Within r2SCAN+rVV10, Ge2TeSe6 [C2/m] (+0.8% biaxial strain in the (010) plane) is found to have a longest distance from Te to its first shell of neighbours of 2.793 Å and a strain normal to the (010) plane of -0.377 %.

Within HSE, Ca3FeNb2O9 [P-3m1] (remark: doubtful: it includes the strain energy of another functional's geometry) is found to have a formation energy of -2.7 eV per atom.

Within r²SCAN, A15 Cr3Rh ((001) in-plane biaxial strain of +1%, no out-of-plane cell relaxation) is found to have a mean distance to the nearest neighbour of 2.370 Å, a shortest distance from Rh to its first shell of neighbours of 2.577 Å and a longest distance from Rh to its first shell of neighbours of 2.590 Å.

ordered PbGe0.8Sn0.2 [Imm2, #44] was studied in GGA-PBEsol, where its volume equals 33 Å³ per atom.

Within HSE06+D3, Ga4Te2SeS [Pm] (-1% uniaxial strain along [010]) is found to have a lattice constant a of 6.708 Å, a lattice constant b of 3.861 Å, a lattice constant c of 8.601 Å, a density of 4.924 g/cm³, a mean distance to the nearest neighbour of 2.460 Å and a shortest distance from S to its first shell of neighbours of 2.345 Å.

Within r²SCAN, WFe2Ni5 [I4/mmm] is found to have a volume of 11 Å³ per atom.

Hf4GaSe8 [F-43m, #216] was studied in TPSS, where its density of states within about 0.4 eV of the Fermi level equals 0.437 states/eV per atom.

Within GGA-PBEsol, LaCmBr3Cl3 [P-6, #174] (-3% strain applied along the [11-20] axis) is found to have a lattice constant c of 4.356 Å, a density of 5.726 g/cm³, a mean distance to the nearest neighbour of 2.924 Å, a shortest distance from La to its first shell of neighbours of 2.897 Å, a longest distance from La to its first shell of neighbours of 3.076 Å and a mean transverse strain of 0.808 %.

In2Al5P7 [R3m] was studied in GFN1-xTB (tight binding), where its volume equals 23 Å³ per atom.

Mn6NiBi2 [P-62m, #189] ((10-10) biaxial strain, ε = -3%) was studied in GGA-PBEsol, where its density of states within about 0.2 eV of the Fermi level equals 0.631 states/eV per atom, its largest spin moment on one atom equals 3.298 μB, its energy relative to the unstrained cell equals 8.848 meV/atom and its mean in-plane stress, positive in tension equals -3.052 GPa.

Within HSE, SrIn2O4 [Ama2, #40] ((001) biaxial strain, ε = +0.75%) is found to have a calculated band gap of 2.8 eV. In experiments on unstrained SrIn2O4 (tunnel structure, Pnma), the band gap is 3.6 eV.

V3CuN [Pm-3m, #221] was studied in GGA-PBEsol, where its volume equals 11 Å³ per atom.

Within PBE0, CaLa2Nb2O9 [I4/mmm, #139] is found to have a calculated band gap of 3.8 eV.

C3H3N7O3 [P-1, #2] ((100) biaxial strain, ε = +1.6%) was studied in rVV10 (remark: doubtful), where its hole mass (harmonic mean over directions) equals 4.024 m_e.

LiVOsSn [F-43m, #216] was studied in PET-OMAD-S (machine-learned potential), where its volume equals 15 Å³ per atom.

An atomically thin sheet of ordered SnSe0.5Te0.5 was studied in sX-LDA, where its calculated band gap equals 0.7 eV.